{"formula": "stannic sulfide", "sg": "Fd-3m, cubic", "xc": "DFT (LDA)", "bulk modulus [GPa]": 44, "observed": "SnS2 (P-3m1): bulk modulus 27.9 GPa"}
{"formula": "V2Co2Zn", "sg": "P4/mbm", "xc": "DFT-PBEsol", "bulk modulus [GPa]": 206}
{"formula": "Ag2GeTe3", "sg": "Cc, monoclinic", "xc": "DFT-PBEsol", "bulk modulus [GPa]": 45}
{"formula": "HfRuNiSi2", "sg": "I-4m2, tetragonal", "xc": "DFT-PBEsol", "bulk modulus [GPa]": 203}
{"formula": "TiWCoRu5Al4", "sg": "Pmm2, orthorhombic", "xc": "PET-OMat-S (machine-learned potential)", "bulk modulus [GPa]": 208}
{"formula": "ordered Sn0.25Ge0.75S0.25Se0.75", "sg": "Pm, monoclinic", "xc": "DFT-r2SCAN", "remark": "doubtful: the cell is unstable against strain in DFT", "bulk modulus [GPa]": 34}
{"formula": "ordered TaPtSi0.25Ge0.75", "sg": "Cm, monoclinic", "xc": "MACE-MPA-0 (machine-learned potential)", "bulk modulus [GPa]": 154}
{"formula": "Sc6ZnTe2", "sg": "P-62m, hexagonal", "xc": "PET-OMat-S (machine-learned potential)", "bulk modulus [GPa]": 69}
{"formula": "WHfTe4", "sg": "Cm, monoclinic", "xc": "r2SCAN+rVV10", "bulk modulus [GPa]": 40}
{"formula": "Fr2NiH3F", "sg": "Fmm2, orthorhombic", "xc": "PET-MAD-S 1.6 (machine-learned potential)", "bulk modulus [GPa]": 15}
{"formula": "Ba3Ag2Au2In2", "sg": "Cm, monoclinic", "xc": "PET-MAD-S 1.6 (machine-learned potential)", "bulk modulus [GPa]": 39}
{"formula": "CrFeSi", "sg": "F-43m, cubic", "xc": "DFT-PBEsol", "bulk modulus [GPa]": 225}